AlTcTi2 in P4/mmm / the RPA on formation and cohesion (on PBEsol's orbitals) (remark: from hcp Ti) / E_f (RPA): -0.51 eV per atom
1T-palladium ditelluride / the RPA on formation and cohesion (on PBEsol's orbitals) / E_f (RPA): -0.34 eV per atom / cohesive energy in the random-phase approximation: 2.95 eV per atom [experiment: formation enthalpy -75.75 kJ/mol (298.15 K, solution calorimetry)]
Li3NiCu5Ge3 in P3m1 / the RPA on formation and cohesion (on PBEsol's orbitals) / E_f (RPA): -0.21 eV per atom
C15 Al2Sc in Fd-3m / the RPA on formation and cohesion (on PBEsol's orbitals) / E_f (RPA): -0.50 eV per atom / cohesive energy in the random-phase approximation: 3.84 eV per atom [experiment: formation enthalpy -141.6 kJ/mol (reaction calorimetry)]
Heusler SnCaLi2 / the RPA on formation and cohesion (on PBEsol's orbitals) (remark: from white Sn) / E_f (RPA): -0.55 eV per atom
half-Heusler SnPtZr / the RPA on formation and cohesion (on PBE's orbitals) / E_f (RPA): -1.13 eV per atom
SnLiNa2 in F-43m / the RPA on formation and cohesion (on PBEsol's orbitals) (remark: from white Sn) / E_f (RPA): -0.22 eV per atom
bromine trifluoride in Cmc21 / the RPA on formation and cohesion (on PBEsol's orbitals) / E_f (RPA): -0.75 eV per atom / cohesive energy in the random-phase approximation: 1.45 eV per atom
Na4SrSI4 in I4/mmm / the RPA on formation and cohesion (on PBEsol's orbitals) / E_f (RPA): -1.65 eV per atom / cohesive energy in the random-phase approximation: 2.89 eV per atom
TiNiSi-type SnPtLa / the RPA on formation and cohesion (on PBEsol's orbitals) (remark: from white Sn) / E_f (RPA): -1.10 eV per atom
cesium tetrafluoroaluminate in P4/mmm / the RPA on formation and cohesion (on PBEsol's orbitals) / E_f (RPA): -3.57 eV per atom / cohesive energy in the random-phase approximation: 4.61 eV per atom
TcVB2 in I41md / the RPA on formation and cohesion (on PBEsol's orbitals) / E_f (RPA): -0.63 eV per atom / cohesive energy in the random-phase approximation: 6.34 eV per atom
LaBr2Cl in P21/m / the RPA on formation and cohesion (on PBEsol's orbitals) / E_f (RPA): -2.36 eV per atom
PtZrH in P4/nmm / the RPA on formation and cohesion (on PBE's orbitals) / E_f (RPA): -0.85 eV per atom
lithium fluoride in P42/mnm / the RPA on formation and cohesion (on PBE's orbitals) / E_f (RPA): -3.10 eV per atom / cohesive energy in the random-phase approximation: 4.16 eV per atom [experiment: LiF (Fm-3m): formation enthalpy -616 kJ/mol (298 K); LiF (NaCl structure, Fm-3m): cohesive energy 4.39 eV per atom]
Al2Pd3Sr in P6/mmm / the RPA on formation and cohesion (on PBEsol's orbitals) / E_f (RPA): -0.86 eV per atom / cohesive energy in the random-phase approximation: 3.95 eV per atom
Zn2SrP2 in P-3m1 / the RPA on formation and cohesion (on PBEsol's orbitals) / E_f (RPA): -0.81 eV per atom / cohesive energy in the random-phase approximation: 2.88 eV per atom
Be2Pt in Fddd / the RPA on formation and cohesion (on PBEsol's orbitals) / E_f (RPA): -0.67 eV per atom
Zr2Pt in I4/mcm / the RPA on formation and cohesion (on PBEsol's orbitals) (remark: from hcp Zr) / E_f (RPA): -0.78 eV per atom
Ti2CAs in P63/mmc / the RPA on formation and cohesion (on PBEsol's orbitals) (remark: from hcp Ti and grey As) / E_f (RPA): -0.96 eV per atom
Be3Nb in R-3m / the RPA on formation and cohesion (on PBEsol's orbitals) / E_f (RPA): -0.24 eV per atom
ZnRu2Nb in P4/mmm / the RPA on formation and cohesion (on PBEsol's orbitals) / E_f (RPA): -0.29 eV per atom
YB2C2 in P4/mbm / the RPA on formation and cohesion (on PBEsol's orbitals) / E_f (RPA): -0.55 eV per atom / cohesive energy in the random-phase approximation: 6.33 eV per atom
NiSi in Pmmn / the RPA on formation and cohesion (on PBEsol's orbitals) / E_f (RPA): -0.35 eV per atom [experiment: NiSi (Pnma): formation enthalpy -20.5 kcal/mol, or -0.444 eV/atom (298 K, listed as formation energy)]